First-principles data

## Fe12Ca2P7 [Pm, #6]
r2SCAN results
electronic DOS at the Fermi energy: 0.37 per eV per atom

## Y7P3 [P6_3mc, #186]
r2SCAN+rVV10 results
electronic DOS at the Fermi energy: 0.68 per eV per atom

## AuAg [Pmmn, #59]
r2SCAN results
electronic DOS at the Fermi energy: 0.27 per eV per atom

## Zn3Mg6Sr [P2_1/m, #11]
r2SCAN results
electronic DOS at the Fermi energy: 0.39 per eV per atom